Computed values

formula & functional & remark & result \\
\hline
a-SnO2 on top of gallium nitride & r2SCAN with hybrid band edges & a learned potential made the glass & ΔEv (hole barrier) 0.924 eV \\
NiV in contact with a-Al2O3 & r2SCAN with HSE06 band edges & a learned potential made the glass; doubtful & EF − Ev at the interface 4.09 eV \\
a-B0.6Lu0.4O1.5 on top of gallium nitride & r2SCAN with hybrid band edges & a learned potential made the glass & ΔEv (hole barrier) 1.29 eV \\
a-BO1.09N0.27 on top of gallium nitride & r2SCAN with hybrid band edges & a learned potential made the glass & ΔEv (hole barrier) 0.941 eV \\
Pt3Y in contact with a-Al2O3 & r2SCAN with HSE06 band edges & a learned potential made the glass; doubtful & EF − Ev at the interface 3.74 eV \\
In3Ga in contact with a-ZrO2 & r2SCAN with HSE06 band edges & a learned potential made the glass; doubtful & EF − Ev at the interface 3.86 eV \\
Os3Y on amorphous SiO2 & r2SCAN with HSE06 band edges & a learned potential made the glass; doubtful & EF − Ev at the interface 5.83 eV \\
Ni3Fe on amorphous ZrO2 & r2SCAN with HSE06 band edges & a learned potential made the glass; doubtful & EF − Ev at the interface 3.53 eV \\
a-Al0.5Zn0.5O0.76N0.33 on top of gallium nitride & r2SCAN with hybrid band edges & a learned potential made the glass & ΔEv (hole barrier) 0.00300 eV \\
Mg3Be in contact with a-Al2O3 & r2SCAN with HSE06 band edges & a learned potential made the glass; doubtful & EF − Ev at the interface 4.91 eV \\
Fm-3m Pt(111) on R-3m Bi2GeTe4(0001) & r2SCAN+rVV10 with HSE06 band edges & this method failed a lab check: a barrier's change between two metals on one substrate & EF − Ev at the interface 0.525 eV \\
a-Sr0.6Y0.4O1.2 on top of gallium nitride & r2SCAN with hybrid band edges & a learned potential made the glass & ΔEv (hole barrier) 0.488 eV \\
cobalt monoantimonide in contact with a-HfO2 & r2SCAN with HSE06 band edges & a learned potential made the glass; doubtful & EF − Ev at the interface 3.08 eV \\
Ta3Cu in contact with a-ZrO2 & r2SCAN with HSE06 band edges & a learned potential made the glass; doubtful & EF − Ev at the interface 3.88 eV \\
Ta3Sc on amorphous SiO2 & r2SCAN with HSE06 band edges & a learned potential made the glass; doubtful & EF − Ev at the interface 5.61 eV \\
AlTa on amorphous Al2O3 & r2SCAN with HSE06 band edges & a learned potential made the glass; doubtful & EF − Ev at the interface 4.59 eV \\
amorphous La0.5Ti0.5O1.5N0.17 on 4H-SiC & r2SCAN with hybrid band edges & a learned potential made the glass & ΔEv (hole barrier) 1.73 eV \\
Nb3Hf on amorphous SiO2 & r2SCAN with HSE06 band edges & a learned potential made the glass; doubtful & EF − Ev at the interface 5.45 eV \\
antimony in contact with a-Al2O3 & r2SCAN with HSE06 band edges & a learned potential made the glass; doubtful & EF − Ev at the interface 3.96 eV \\
Co3Hf in contact with a-ZrO2 & r2SCAN with HSE06 band edges & a learned potential made the glass; doubtful & EF − Ev at the interface 3.90 eV \\
BiPt in contact with a-SiO2 & r2SCAN with HSE06 band edges & a learned potential made the glass; doubtful & EF − Ev at the interface 5.34 eV \\
Rh3Bi on amorphous SiO2 & r2SCAN with HSE06 band edges & a learned potential made the glass; doubtful & EF − Ev at the interface 5.12 eV \\